Simulation summary

surface-hydroxylated m-ZrO$_{2}$($\bar{1}$11) (4.5 OH_br/nm²), surface Zr atom (bonded to 6 O, and to N of the adsorbate; 1.3 Å below the adsorbate-free surface's top heavy atom) beside intact adsorbed SiH(NMe2)3, surface concentration Γ = 0.75 nm⁻² by PBEsol ΔSCF on r2SCAN+rVV10 geometries (remark: its lab check passed, but had no case like this; its calibration, in a metal, may not carry over; a bond of the surface opens; less sure for a transition metal in a compound) → Zr 3d5/2 binding energy (referenced to the vacuum level of the adsorbate-free surface, calibrated to one measured line) 185.95 eV